DFT results

crystal & case & theory & change in vacuum level on surface modification, aligned to the potential in the slab interior [eV] \\
\hline
initially unpassivated GaN(10$\bar{1}$0) with hydrogen adsorbed to an areal density of 4.1 atoms/nm² & periodic surface cell, 0.99 nm² in area & HSE06//r2SCAN+rVV10 & 0.00 \\